DFT results

the gas-phase reaction HfCl3(OiPr) → HfCl2(OiPr) + Cl by PBE0-D3(BJ) → Hf-Cl distance to the leaving ligand in the reactant 2.328 Å, total Wiberg-Mayer bond order to the leaving ligand 1.00, relaxed force constant of the bond that breaks 242 N/m, Bader charge on the leaving ligand in the reactant -0.65 e, electronic dissociation energy to unrelaxed fragments 537 kJ/mol